First-principles data

When monoclinic K2IrBr6 (potassium hexabromoiridate) [C2/m, monoclinic] is calculated with TM (remark: doubtful: it includes the strain energy of another functional's geometry), the formation energy per atom is -1.1 eV atom⁻¹.
We ran HSE06 on tetragonal Y5Ir4In [P4/mmm, tetragonal] (remark: doubtful: it includes the strain energy of another functional's geometry) and found that its formation energy per atom is -0.9 eV atom⁻¹.
We ran PBEsol on tetragonal TiTaIr2 [P4/mmm, tetragonal] and found that its formation energy per atom is -0.7 eV atom⁻¹.
When orthorhombic ordered Mg2.5Cd0.5Ga [Amm2, orthorhombic] is calculated with PBEsol, the formation energy per atom is -0.1 eV atom⁻¹.
When hexagonal Zr3Hf3GeSi2 [P-62m, hexagonal] is calculated with MS-B86bl (remark: doubtful: it includes the strain energy of another functional's geometry), the formation energy per atom is -0.7 eV atom⁻¹.
When monoclinic La3GaSi [P21/m, monoclinic] is calculated with optB88-vdW (remark: doubtful: it includes the strain energy of another functional's geometry), the formation energy per atom is -0.5 eV atom⁻¹.
When tetragonal SrRuPF [P4/nmm, tetragonal] is calculated with rev-vdW-DF2 (remark: doubtful: it includes the strain energy of another functional's geometry), the formation energy per atom is -2.1 eV atom⁻¹.
When ZrNbTiGe2 [Cmmm] is calculated with PBEsol, the formation energy per atom is -0.7 eV atom⁻¹.
When Co5Ag3 [Cmmm] is calculated with LDA, the formation energy per atom is 0.4 eV atom⁻¹.
We ran AM05 on monoclinic Cu2HgSiSeSTe2 [Cm, monoclinic] and found that its formation energy per atom is -0.1 eV atom⁻¹.
When orthorhombic YPd2Si [Pnma, orthorhombic] is calculated with MACE-MPA-0 (machine-learned potential), the formation energy per atom is -1.0 eV atom⁻¹.
We ran N12 on W3Mo2S10 [Cm] (remark: doubtful: it includes the strain energy of another functional's geometry) and found that its formation energy per atom is -0.8 eV atom⁻¹.